Hg₄CdS₅ (space group I4̄) by PET-OMAD-S (machine-learned potential) → formation energy from the elements -0.3 eV per atom
Hf3RhAu2Al3 (space group P-62m) by DFT-HSE06 → theoretical energy gap 0.0 eV
CrMo₂TaN₂ (space group P4mm), Nb-on-Ta substitution (NbTa), on 1 of 4 sublattice sites by PET-OMat-S (machine-learned potential) → substitution energy 0.2 eV
Al₂NiCoIr₂Zr₂ (space group P4̄m2) by DFT-r2SCAN → electronic DOS in a window of about ±0.4 eV centered on the Fermi energy 0.453 states/eV per atom, DOS spin polarization near EF 31.96 %, largest on-site spin moment 1.480 Bohr magnetons